Formula	Symmetry	System	Functional	Remark	Result
HfO4Zr	Pc	complex of an aluminum dopant on a zirconium site and a tantalum dopant on a hafnium site, polar orthorhombic phase, Hf and Zr in alternate (001) planes, charge +1, spin 1/2, about C1 symmetry, nucleus: Zr with 7 O at 2.04 to 2.48 Å, 2.48 Å from the atom with the most spin	r²SCAN on HSE06 geometries	a lower, rearranged state exists	net spin on the atom (in its Voronoi cell) -0.007 electrons
SiH3SiH2 coadsorbed with a pre-existing CH3 adlayer (10.3 per nm²) on Si-terminated C54-TiSi2(111)	-	1.36 nm² cell	rev-vdW-DF2	the surface itself rearranges; the layer rearranges into a higher form than its reference, and a lower one may exist; an adsorbed state may be short-lived; the layer has a lower arrangement that the search missed; may include a further rebuilding of the surface	shortest bond from adsorbate Si to surface Si 2.29 Å; shortest bond from adsorbate Si to surface Ti 3.16 Å; shortest bond from adsorbate H to surface Ti 2.05 Å; longest Si-H bond length within the adsorbate 1.54 Å; Si-Si bond length within the adsorbate 2.37 Å
MgO2Zn	Pmc21	ruthenium dopant on a magnesium site, an ordered alloy	r²SCAN with HSE06 band edges	-	highest stable charge 3 e; lowest stable charge 0.00 e
cubic In2O3	-	complex of a magnesium dopant on an indium site and a nitrogen dopant on an oxygen site, charge +1, spin 1/2, on the In site with 6 O at a mean 2.19 Å, about C1 symmetry, nucleus: In with 5 O at 2.12 to 2.24 Å and 1 N at 2.29 Å, 2.29 Å from the atom with the most spin	r²SCAN on HSE06 geometries	the isotropic part lacks core polarization	isotropic ¹¹⁵In hyperfine coupling a -126 MHz; axial ¹¹⁵In hyperfine coupling b (A∥ = a + 2b) 2.28 MHz
N3Nb4	I4/mmm	gold diffusion via vacancies, on Nb's site, paired with a vacancy of Nb, rich limits set by the pure elements or spontaneous vacancies, ignoring other compounds	r2SCAN	this method missed its lab check; diffusion in real samples may be far faster	activation energy of diffusion with equilibrium vacancies (Nb-rich) 4.86 eV; activation energy of diffusion with equilibrium vacancies (N-rich) 3.23 eV
SiO2 film on the Si(111) substrate	-	Si atom (bonded to 4 O at 1.59 to 1.64 Å; 4.0 Å from the defect's centre; 2.2 Å into the amorphous SiO2 from the interface) at an O dangling bond (backed by one Si) (charge 0; spin moment 1 μB; 4.2 Å into the amorphous SiO2 from the interface) in a stack	PBEsol ΔSCF on HSE06 geometries	atoms' shifts narrowly missed their lab check; one small model of the interface; the mean of any spin-split line; atoms move off their sites; the defect has rebonded away from its first site; the frozen core made Si's shifts 12% too large in test molecules; includes this model's interface dipole	core-level Si 2p binding-energy shift (relative to the mean line inside the Si without the defect) 3.50 eV
amorphous In-Ga-Zn-O (In:Ga:Zn = 3:1:1)	-	O atom (bonded to 3 In and 1 Ga; 3.90 Å from the defect) at interstitial H (charge +1; as a hydroxyl; nearest metals Zn at 2.3 Å, In at 2.6 Å, In at 2.6 Å, In at 2.6 Å and In at 3.0 Å)	r2SCAN	not checked against measurements; a learned potential made the glass; the structure isn't a minimum in HSE06; includes a lasting rearrangement of the glass; without the cell's charged background, about 0.2 eV higher per unit of positive charge; with the core hole its sign may differ	initial-state O 1s binding-energy shift (relative to its element's mean in the defect-free film) 0.39 eV; initial-state O 1s binding-energy shift (relative to the same atom without the defect) 0.13 eV
amorphous In-Ga-O with In:Ga = 1:1	-	H atom (neighbours Ga at 1.54 Å (which has 3 O); nearest O at 2.29 and 2.57 Å) at an O vacancy with one H 3.7 Å away (charge -1; as H on metal; the missing O was bonded to 1 In and 2 Ga; the metals nearest to the vacant site are In at 1.5 Å, In at 2.0 Å, In at 2.4 Å, In at 3.3 Å and Ga at 3.3 Å)	r2SCAN	such values missed their lab check, which had only other elements; a learned potential made the glass; it may ionize in a larger cell; metals trap two of the electrons, and in HSE06 such forms are almost never as stable as charge +1	quadrupole coupling C_Q of ²H 0.077 MHz; field-gradient asymmetry η 0.09